{"formula": "trigonal Cu₂YLaO₄ (112̄0)", "sg": "P3̄m1", "case": "7.3-Å-thick slab", "xc": "HSE06 hybrid DFT", "calculated smallest direct gap [eV]": 3.483}
{"formula": "orthorhombic BaRbBr₃ (100)", "sg": "Pmmn", "case": "9.8-Å-thick slab", "xc": "HSE12s", "calculated smallest direct gap [eV]": 4.972}
{"formula": "tetragonal Be₂RaP₂ (100)", "sg": "I4/mmm", "case": "9.4-Å-thick slab", "xc": "BEEF-vdW", "calculated smallest direct gap [eV]": 0.294}
{"formula": "GaSe", "sg": "C2/m", "case": "sheet, 2 layers", "xc": "HSE06+D3(BJ)", "calculated smallest direct gap [eV]": 2.691, "experiment": "bulk GaSe (phase not stated): smallest direct gap 2.0 eV (single crystal, 298 K, E0 reflection peak at zone centre, same for both polarizations)"}
{"formula": "monoclinic SrHOBr (010)", "sg": "C2/m", "case": "4.2-Å-thick slab", "xc": "r2SCAN meta-GGA", "calculated smallest direct gap [eV]": 4.996}
{"formula": "trigonal CoNbTe₂", "sg": "P3m1", "xc": "HSE06+D3(BJ)", "calculated smallest direct gap [eV]": 1.258}
{"formula": "orthorhombic AlGa₄PSb₄ (100)", "sg": "Imm2", "case": "8.5-Å-thick slab", "xc": "optPBE-vdW", "calculated smallest direct gap [eV]": 0.315}
{"formula": "orthorhombic Sn₂CaS₅", "sg": "Pmmn", "xc": "HSE06+D3(BJ)", "calculated smallest direct gap [eV]": 2.214, "hole mass (harmonic mean over directions) [m_e]": 0.811}
{"formula": "CaGeO3", "sg": "R-3", "case": "(11-20) surface, 5.2 Å film", "xc": "r2SCAN meta-GGA", "calculated smallest direct gap [eV]": 3.719}
{"formula": "orthorhombic Sn₂Pb₃Se₅ (100)", "sg": "Immm", "case": "8.5-Å-thick slab", "xc": "HSE06 hybrid DFT", "calculated smallest direct gap [eV]": 1.533}
{"formula": "tetragonal AuRbC₂ (110)", "sg": "P4/mmm", "case": "15.8-Å-thick slab", "xc": "SCAN", "calculated smallest direct gap [eV]": 2.178}
{"formula": "orthorhombic Ti₂N₂O (010)", "sg": "Cmc2₁", "case": "6.0-Å-thick slab", "xc": "HSE06 hybrid DFT", "calculated smallest direct gap [eV]": 3.384}